Simulation summary

Task: estimate the LDA result for LiNbOsPb (F-43m).
Answer: cell volume per atom 16.1 Å³/atom

Q: What does DD-r2SCANH give for Al2GaPAs2 (I-4m2) (+2% [001] uniaxial strain, lateral dimensions fixed)?
A: The calculated Eg (direct) is 2.295 eV.